First-principles data

Formula; Theory; Remark; Result
Pm-3m LiTl(100)/Fm-3m ThN(100); r2SCAN+rVV10; -; "work of separation 1.41 J/m²; shortest distance across 3.30 Å; contact potential 1.42 eV"
R-3m Bi(01-12)/Pnma Co2Si(001); r2SCAN+rVV10; -; "work of separation 1.89 J/m²; shortest distance across 2.53 Å; contact potential -0.71 eV"
Pm-3m CsBr(100)/I-4 Cu2ZnGeTe4(001); r2SCAN+rVV10; -; "work of separation 0.24 J/m²; shortest distance across 3.93 Å; interface dipole -1.53 eV"
Pm-3m PrHg(111)/Pnma SrCaSi(001); r2SCAN+rVV10; this method failed a lab check: work of separation; work of separation 1.23 J/m²
I4/m Ba2CaWO6(110)/P63mc InN(11-20); r2SCAN+rVV10; -; "work of separation 1.86 J/m²; shortest distance across 2.12 Å; interface dipole -2.72 eV"
I41/a BaWO4(001)/Pnma LaInO3(100); r2SCAN+rVV10; -; "work of separation 0.87 J/m²; shortest distance across 2.36 Å; interface dipole -0.30 eV"
Pnma InSbS3(001) on P-3m1 Tm2O2S(01-11); r2SCAN+rVV10; -; "work of separation 0.39 J/m²; shortest distance across 2.18 Å; interface dipole 0.47 eV"
In(101) coating on baddeleyite-structured ZrO2(111); r2SCAN+rVV10; this method failed a lab check: a work of adhesion's change between two substrates; "work of separation 0.55 J/m²; work of adhesion (at most twice the metal's surface energy) 0.55 J/m²; contact angle 86 degrees"